First-principles data

ZnSiSbAs in I212121 by PET-MAD-S 1.6 (machine-learned potential) → formation energy -0.12 eV/atom
Pt4MoTa in Pmmm by PBEsol → formation energy -0.58 eV/atom
C10H4F2O2Te in Pnma by DSH → computed smallest direct gap 5.271 eV
In5As2P2Sb in P1, P1 order with 56% unlike pairs by HSE06 → density 5.300 g/cm³, mean distance to the nearest neighbour 2.601 Å, lattice constant a 7.475 Å, lattice constant b 7.482 Å, lattice constant c 11.41 Å
B2Se3 in P3121 by PBEsol → volume 21.0 Å³/atom
Mo6AlNb in P4/mmm, (001) plane strained biaxially by +4.5% by HSE06 → computed band gap 0.00 eV
Ga4ZnNi3Sr2 in P-4m2 by PBEsol → lowest optical phonon at the zone centre (negative if imaginary) 48.55 cm⁻¹
ZnPbHg6Se8 in Pm by HSE06 (remark: doubtful: it includes the strain energy of another functional's geometry) → formation energy -0.36 eV/atom